Simulation summary

Task: estimate the learned potential, on a structure that it relaxed and DFT didn't result for the (110) surface of Fe2CrAl (space group Fm-3m) (slab: large).
Answer: adsorption energy of N by a learned potential, on a structure that it relaxed and DFT didn't -1.44 eV, adsorption energy of O by a learned potential, on a structure that it relaxed and DFT didn't -1.17 eV and adsorption energy of N less that of O by a learned potential, on a structure that it relaxed and DFT didn't -0.27 eV

Q: What does r²SCAN give for Fe1 Re1 Zr1 (space group Amm2, orthorhombic)?
A: The mean energy of a set of vacancies is 3.05 eV.

Q: What does r2SCAN+rVV10 give for ordered Mg0.8Cd0.2Se (space group P3m1, trigonal)?
A: The volume is 26.5 Å³/atom.

Task: estimate the GGA-PBEsol result for Ho1 In1 (space group Pm-3m, cubic).
Answer: density 9.32 g/cm³, energy above competing phases 8 meV/atom and states at Fermi level 0.51 per eV per atom

Q: What does r2SCANh give for Bi2 O5 Zr1 (space group Pnma, orthorhombic)?
A: The volume is 13.3 Å³/atom.

Task: estimate the the study of adsorption in HSE06+D4 (starting from r2SCAN's structures) result for a (100)-oriented surface of As1 Cd2 Ge2 P3 (space group C2, monoclinic).
Answer: adsorption energy of CO by HSE06+D4 -0.45 eV

Q: What does HSE06+D3 give for MoSe7F48 (space group R-3)?
A: The calculated band gap is 6.34 eV.

Task: estimate the r²SCAN result for WCu3Si8P12 (space group P1).
Answer: bulk modulus 103 GPa

Q: What does HSE06+D3 give for Al1 Ca3 Na3 Sb4 (space group P63mc, hexagonal)?
A: The magnetic moment is 0.00 μB/atom.

Q: What does r²SCAN give for a (11-23)-oriented surface of Ga4 Hg1 Sb4 Te1 (space group R3m, rhombohedral)?
A: The surface energy is 0.51 J/m2.

Task: estimate the GGA-PBEsol result for Nb2 Ta2 Ti1 (space group I4/mmm, tetragonal).
Answer: density 11.41 g/cm³, energy above competing phases 46 meV/atom and states at Fermi level 1.86 per eV per atom

Task: estimate the r²SCAN result for a (110)-oriented surface of Bi1 Sr2 (space group I4/mmm, tetragonal).
Answer: surface energy 0.60 J/m2